Mg3Hg3As2P (P-6)
functional: PBE
remark: doubtful
DOS near EF (about ±0.2 eV): 0.281 states/eV per atom

TiWRu2 (P4/mmm)
functional: PBE
DOS near EF (about ±0.2 eV): 0.742 states/eV per atom
Fermi velocity averaged over the Fermi surface: 4.353 10⁵ m/s